Calculations on a C_{O}-Zr_{Al} pair in α-alumina (charge 0, spin 1/2, about C1 symmetry, nucleus: Al with 5 O at 1.83 to 2.07 Å and 1 C at 1.94 Å, 1.94 Å from the atom with the most spin) with HSE06 (remark: the isotropic part lacks core polarization) yield an isotropic ²⁷Al hyperfine coupling a of -27.3 MHz and an axial ²⁷Al hyperfine coupling b (A∥ = a + 2b) of 2.31 MHz.
With r2SCAN on HSE06 geometries, we obtain for a Sc_{Al}-Hᵢ pair in wurtzite aluminum nitride (charge 0, spin 1/2, about Cs symmetry, nucleus: Al with 4 N at 1.87 to 1.89 Å, 3.98 Å from the atom with the most spin) (remark: this charge is never the stable one; the isotropic part lacks core polarization) an isotropic ²⁷Al hyperfine coupling a of 26.5 MHz and an axial ²⁷Al hyperfine coupling b (A∥ = a + 2b) of 2.61 MHz.